Simulation summary

HSE06 on r²SCAN geometries predicts that an O atom (neighbours Ga at 1.95 Å (which has 5 O), Zn at 2.04 Å (4 O), In at 2.25 Å (5 O), In at 2.42 Å (6 O); 2.68 Å from the defect) at an O vacancy (charge +1; the missing O was bonded to 3 In and 1 Zn; nearest metals In at 2.1 Å, Zn at 2.2 Å, In at 2.6 Å, In at 3.1 Å and In at 3.3 Å) in a-InGaZnO$_{4}$ (cooling rate 3 K/ps) (remark: not checked against measurements; a learned potential made the glass; it may ionize in a larger cell; this form is never the stable one in HSE06) has a ¹⁷O Fermi contact term of -105 MHz, a smallest-magnitude principal value of the ¹⁷O hyperfine tensor of -98.0 MHz, an intermediate-magnitude principal value of the ¹⁷O hyperfine tensor of -99.0 MHz and a ¹⁷O hyperfine principal value (largest in magnitude) of -117 MHz.